DFT results

Within DFT-LDA, triclinic sulphur dioxide (P1) (under 2 GPa) is found to have a calculated band gap of 1.88 eV. cubic Hf2MoPd (Fm-3m) was studied in DFT (r2SCAN), where its elastic constant C44 equals 69.13 GPa, its Poisson's ratio (Hill average) equals 0.307, its longitudinal speed of sound in a polycrystal equals 4.588 km/s, its transverse speed of sound in a polycrystal equals 2.422 km/s and its elastic Debye temperature equals 309.0 K. Within DFT (PBEsol), cubic Hf2MnPd (Fm-3m) is found to have a volume of 16.4 Å³ per atom. rhombohedral Ta4Nb3 (R-3m) was studied in DFT (r2SCAN), where its resistivity at 300 K equals 19.7 μΩ cm.